## intermetallic Pd6AlSn (Amm2)
DFT-r2SCAN results
formation energy: -0.55 eV per atom

## Ta16Cu2Au2AlGa3 (I422), at 1.5 GPa
DFT-PBEsol results
density of states within about 0.4 eV of the Fermi level: 0.670 states/eV per atom

## Sc6PAs5 (C2/m)
vdW-DF-C09 results
remark: doubtful: it includes the strain energy of another functional's geometry
formation energy: -1.51 eV per atom

## BiAsS3 (R3m)
rVV10 results
remark: doubtful: two programs disagree under rVV10
hole mass (harmonic mean over directions): 1.333 m_e

## MoTlF6 (molybdenum thallium fluoride) (R-3)
PBEsol+SOC results
magnetic moment: 0.12 μB per atom

## Sc5Sb4S (Immm), -0.8% uniaxial strain along [010]
PET-MAD-S 1.6 (machine-learned potential) results
energy relative to the unstrained cell: 0.771 meV/atom
uniaxial stress, positive in tension: -1.269 GPa

## phosphorus (Cmme)
HSE06+D3(BJ) results
calculated band gap: 0.00 eV
experimental value: P (black phosphorus): band gap = 0.3 eV (layered)

## intermetallic TiNbCo2Cu (P4_2/mnm)
DFT-HSE06 results
remark: doubtful: it includes the strain energy of another functional's geometry
formation energy: 0.09 eV per atom

## La6Sn3O2 (lanthanum tin oxide) (I4/mmm), biaxial ε_∥ = +2.4%, (001) plane
DFT-PBEsol results
density of states within about 0.4 eV of the Fermi level: 0.590 states/eV per atom
energy relative to the unstrained cell: 11.77 meV/atom
mean in-plane stress, positive in tension: 2.682 GPa

## NbCuAl (Imma)
DFT-PBEsol results
formation energy: -0.32 eV per atom

## ZrBiLaPbO6 (R3)
DFT-PBEsol results
calculated smallest direct gap: 2.524 eV

## Sc2AsSe (Pmmn)
DFT-HSE06 results
lowest optical phonon at the zone centre (negative if imaginary): 94.59 cm⁻¹

## Hf2Ti2IrCu (P4/mmm), -3.6% biaxial strain in the (001) plane
DFT-r2SCAN results
density of states within about 0.2 eV of the Fermi level: 0.493 states/eV per atom
energy relative to the unstrained cell: 31.18 meV/atom
mean in-plane stress, positive in tension: -8.345 GPa

## Lu6Ga2N (lutetium gallium nitride) (Fm-3m)
WC results
density of states within about 0.2 eV of the Fermi level: 0.803 states/eV per atom

## C7H7ClN2O (P-1)
r2SCAN+D3(BJ) results
remark: doubtful
hole mass (harmonic mean over directions): 4.714 m_e

## Na2AuGaF6 (sodium gold gallium fluoride) (C2/m), biaxial ε_∥ = -1%, (100) plane
DFT-HSE06 results
lattice constant a: 7.050 Å
lattice constant b: 8.710 Å
lattice constant c: 5.487 Å
density: 4.844 g/cm³
mean distance to the nearest neighbour: 1.988 Å
shortest distance from Na to its first shell of neighbours: 2.263 Å